Simulation summary

Crystal; Space group; Case; Theory; Substitution energy [eV]
AlCuMo3Nb3; R3, #146; Pt substitutional on Cu (Pt_Cu), 1 out of 4; DFT (PBEsol); -1.88